Computed values

crystal & method & remark & energy relative to the free atom (at the transition state for passing through) [eV] & energy relative to an adatom on the pristine sheet (at the transition state for passing through) [eV] \\
\hline
lone scandium atom on a free-standing one-layer h-BN membrane with a 21.8° pentagon/heptagon tilt grain boundary of the N-N bonded type & HSE06+rVV10 on r²SCAN+rVV10 geometries & the same calculation in r2SCAN+rVV10 missed its lab check; the highest hop lies on one face, not in the crossing & 0.12 & 0.41 \\
one Si atom on free-standing monolayer 1H-WSe₂ with two Se vacancies, one in each face and as close as they can be & rev-vdW-DF2 on r²SCAN+rVV10 geometries & r2SCAN+rVV10 missed the one such barrier measured; bonds of the sheet break open; partly strain, at r2SCAN+rVV10's lattice constant & -2.30 & -1.04 \\